Formula  Space group  System  Method  Remark  Energy relative to the Amm2 order [meV/atom]
B3 Fe2 W1  Cmcm, no. 63  -  DFT-r2SCAN  doubtful: it includes the strain energy of another functional's geometry  125.3
Al4 As1 P3  Pm, no. 6  -  GFN1-xTB (tight binding)  -  0.640
B4 Nb2 Sc1 V1  P1, no. 1  ordered, space group P1, 59% unlike pairs  revPBE  doubtful: it includes the strain energy of another functional's geometry  -16.02
C1 N1 Nb2  Cmmm, no. 65  Cmmm-ordered  WC  doubtful: it includes the strain energy of another functional's geometry  -7.103
Ba1 O6 Sr1 Ti2  Fm-3m, no. 225  -  DFT-PBE  doubtful: it includes the strain energy of another functional's geometry  9.420
In1 N2 Sc1  P4/mmm, no. 123  -  PET-OMat-S (machine-learned potential)  -  12.15